According to MS2, Zr2N2O (space group I4/mmm) has a computed bandgap energy of 1.93 eV.
According to r2SCAN, CrYF6 (space group R-3) ((0001) in-plane biaxial strain of -1.5%) has a magnetic moment of 0.38 μB per atom.
At the TASK level, Nb4N5 (space group I4/m) (+1.6% (001) biaxial strain, out-of-plane dimension fixed) shows a computed bandgap energy of 0.00 eV.
According to HSE06, AgCuCaBa (space group Amm2) has a density of states N(E) averaged over approximately E_F ± 0.2 eV of 0.556 states/eV per atom and an average Fermi velocity of 4.800 10⁵ m/s.
According to PET-MAD-S 1.6 (machine-learned potential), Zn3HgSeTe3 (space group Amm2) has an atomic volume of 28.7 Å³/atom.
At the PBEsol level, Be4CdS2Se3 (space group Imm2) (remark: doubtful) shows a hole effective mass (harmonic mean over directions) of 0.523 m_e.
According to vdW-DF-cx, LaGaSi (space group C2/m) (remark: doubtful: it includes the strain energy of another functional's geometry) has a ΔE_f of -0.64 eV/atom.
According to r2SCAN+D3(BJ), ε-indium monoselenide ((0001) in-plane biaxial strain of -1.2%) has an out-of-plane strain normal to (0001) of 0.870 %.
At the HSE06 level, ZnHg2Cd3S6 (space group P3m1) shows a ΔE_f of -0.62 eV/atom.
According to PBEsol, Al2CoY (space group Cmcm) (same cell size and shape as YCoIn2) (remark: without LO-TO splitting) has a highest-frequency Γ mode without LO–TO splitting of 263 cm^-1.
At the HSE06 level, LiNaSeO4 (space group F-43m) shows a density of 2.241 g cm⁻³, an average nearest-neighbour interatomic distance of 1.902 angstrom, a unit-cell parameter a of 8.002 angstrom and a Na-site bond length averaged over the 16 nearest neighbours of 3.369 angstrom.
At the PET-MAD-S 1.6 (machine-learned potential) level, CaMg2S3 (space group P-3m1) shows an arithmetic mean of the Voigt and Reuss shear moduli of 48.68 GPa, a polycrystalline Young's modulus (Hill) of 119.5 GPa, an elastic constant C11 of 134.8 GPa, an elastic constant C12 of 42.94 GPa, an elastic constant C13 of 40.62 GPa and an elastic constant C33 of 139.6 GPa.